{"formula": "VMnCu2S4", "sg": "P-42m", "xc": "DFT (r2SCAN)", "ΔHf [eV atom⁻¹]": -0.79}
{"formula": "iron germanium telluride", "sg": "P63/mmc", "xc": "r2SCAN+rVV10", "mass density [g/cm^3]": 7.05, "decomposition energy ΔEd (compound minus competing phases) [meV atom⁻¹]": 18, "energy of cohesion [eV atom⁻¹]": 4.05, "electronic density of states at the Fermi level N(EF) [per eV per atom]": 0.38, "expt.": "density = 7.3 g/cm³ (hexagonal, calculated from X-ray cell)"}
{"formula": "Y3Os8B6", "sg": "Fmmm", "xc": "DFT (r2SCAN)", "net magnetic moment μ [μB per atom]": 0.00}
{"formula": "Li4MoO5", "sg": "P-1", "xc": "DFT (r2SCAN)", "energy cost of O2 loss [eV per molecule]": 7.14, "first-stage gravimetric O2 release capacity [%]": 7.9}
{"formula": "Pt3Tl2Se4", "sg": "P2/m", "xc": "hybrid DFT (HSE06)", "computed smallest direct gap [eV]": 0.83}
{"formula": "TiV2H6", "sg": "I4/mmm", "xc": "DFT (r2SCAN)", "ΔHf [eV atom⁻¹]": -0.35}
{"formula": "Rh4BaKAs4", "sg": "Cmmm", "xc": "DFT (r2SCAN)", "ΔHf [eV atom⁻¹]": -0.83}
{"formula": "MnFe2SnS6", "sg": "P-3m1", "xc": "hybrid DFT (HSE06)", "computed smallest direct gap [eV]": 0.97}
{"formula": "Os2TaGd", "sg": "Fm-3m", "xc": "DFT (r2SCAN)", "remark": "the magnetic order is undecided", "net magnetic moment μ [μB per atom]": 1.75}
{"formula": "CdBiO2Cl", "sg": "P21/m", "xc": "HSE06+D3", "ΔHf [eV atom⁻¹]": -1.27}
{"formula": "BeSiB2O6", "sg": "P1", "xc": "hybrid DFT (HSE06)", "computed bandgap energy [eV]": 8.10}
{"formula": "FeSBr", "sg": "Pmn21", "xc": "r2SCAN+rVV10", "mass density [g/cm^3]": 3.75, "decomposition energy ΔEd (compound minus competing phases) [meV atom⁻¹]": 93, "energy of cohesion [eV atom⁻¹]": 3.70}
{"formula": "Ga2MnF8", "sg": "P-1", "xc": "r2SCAN+rVV10", "mass density [g/cm^3]": 4.22, "decomposition energy ΔEd (compound minus competing phases) [meV atom⁻¹]": 50, "energy of cohesion [eV atom⁻¹]": 4.40}
{"formula": "Fe2KO4", "sg": "I-4", "xc": "r2SCAN+U", "average volume per atom [Å^3/atom]": 16.2}
{"formula": "BeNaAs", "sg": "P4/nmm", "xc": "DFT (r2SCAN)", "ΔHf [eV atom⁻¹]": -0.51}
{"formula": "tricesium arsenide", "sg": "P63/mmc", "xc": "DFT (r2SCAN)", "net magnetic moment μ [μB per atom]": 0.00}